First-principles data

BaSrCu4O4 [#119] by AM05 => ΔE_mix vs. I41/amd BaCu2O2 and I41/amd SrCu2O2 6.898 meV atom⁻¹